[r²SCAN] ZnW8N9 (space group R3m, No. 160), far pair: a-axis lattice constant = 8.556 Å, c = 17.28 Å, shortest Zn–Zn distance = 4.940 Å